Simulation summary

## the reaction CHOH* → COH* + H* on Co(0001)
r2SCAN+rVV10//rev-vdW-DF2 results
remark: not checked against measurements
ΔE_rxn (species adsorbed separately): -0.62 eV

## amorphous MoO3 with 4.1 OH/nm² (model of the native oxide on Mo), reaction OH* + BuSH → SBu* + H2O (BuSH = butanethiol), 1.46 nm² cell
rev-vdW-DF2//r2SCAN+rVV10 results
remark: not checked against measurements; one patch of a glass that a learned potential made
reaction energy to the adsorbed products, relative to the separated reactants: -0.07 eV
reaction energy from the separated reactants to the separated products: 1.05 eV
reaction energy from the separated reactants to the separated products, with the surface annealed: 0.88 eV
by-product desorption energy: 1.12 eV